Task: estimate the PET-OMat-S (machine-learned potential) result for MoTaN2 in No. 123 (remark: without LO-TO splitting).
Answer: highest Γ-point phonon frequency 420 1/cm